Simulation summary

At the r2SCAN level, the (11-22) surface of W₅N₆ [P6₃/mcm, hexagonal] shows an electron work function of 4.47 eV. According to DD-r2SCANH with spin-orbit coupling, ZB GaAs has an energy by which the lowest direct gap exceeds the band gap with the DD-r2SCANH functional of 0.00 eV. According to r2SCAN+rVV10, the (310) surface of In₅Bi₂Te [I4/mcm, tetragonal] has a surface energy σ of 0.43 J/m2. According to r2SCAN, Ba₅Ge₂N₆ [P2₁2₁2₁, orthorhombic] has a mass per unit volume of 5.89 g/cm3, an energy above the lowest-energy combination of other phases of 5 meV atom⁻¹ and an atomisation energy per atom of 4.31 eV per atom. At the r2SCAN level, ScSnO [P4/nmm, tetragonal] shows a mass per unit volume of 5.68 g/cm3, an energy above the lowest-energy combination of other phases of 100 meV atom⁻¹, an atomisation energy per atom of 5.58 eV per atom and a DOS at the Fermi level of 0.21 per eV per atom. At the r2SCAN level, Ag₄HgSi₂S₇ [Cc, monoclinic] shows a net spin moment of 0.00 Bohr magnetons per atom. At the r2SCAN level, Sm₂Cu₅Al₅ [Pmmm, orthorhombic] shows a shear modulus μ of 71 GPa and an E-modulus of 175 GPa. At the r2SCAN level, Pd₅PbSi [P4/mmm, tetragonal] shows a net spin moment of 0.00 Bohr magnetons per atom. According to r2SCAN, the (110) surface of Li₂SnSeS₂ [Cmc2₁, orthorhombic] has a surface energy σ of 0.44 J/m2. According to HSE06, CaCeReH₆ [F-43m, cubic] has a theoretical smallest direct gap of 2.90 eV. According to r2SCANh, Rb₂SiSb₂ [Ibam, orthorhombic] has a theoretical energy gap of 1.28 eV. At the r2SCAN+rVV10, against HSE06's band edges level, interstitial Na in Pb2Se5 [P1] shows a donor ionization energy ΔE_D from the conduction band edge of 0.60 eV, an E_A − E_V of 0.11 eV and a deepest defect energy level (above the VBM or below the CBM, whichever is closer) of 0.11 eV. At the r2SCAN level, the (100) surface of gamma-Ca₂SiO₄ shows an ionization potential (IP) of 4.55 eV. According to PBEsol, Sc₂SbS [R-3m, rhombohedral] has a B_0 of 88 GPa. At the HSE06 level, Sr2(PO4)I [P21/c] shows a theoretical smallest direct gap of 5.37 eV and a theoretical E_g^SOC of 5.09 eV. According to r2SCAN, the (0001) surface of Ba₅Nb₄O₁₅ [P-3m1, trigonal] has a cation-site H₂O adsorption energy of -0.81 eV, a cation-site CO adsorption energy of -0.26 eV and a relative energy of adsorption ΔE_ad(CO) − ΔE_ad(H₂O) at a surface metal or metalloid ion of 0.55 eV.